Computed values

Cd2Zn3Hg3S6Se2 (space group P1) by DFT (r2SCAN) (remark: doubtful: it includes the strain energy of another functional's geometry) → energy of mixing from CdZn3S3Se and CdHg3S3Se in the Cm structure 2.660 meV/atom